DFT results

DFT (r2SCAN) run on KNaGdTaO5 [No. 129] finished: volume = 14.7 Å3/atom
r²SCAN+rVV10 run on BaAgP7 [No. 11] finished: volume = 25.0 Å3/atom
DFT (r2SCAN) run on Hf2N2Te [No. 164] finished: volume = 16.4 Å3/atom
rev-vdW-DF2 run on Tl2AgPS4 [No. 21] finished: volume = 23.6 Å3/atom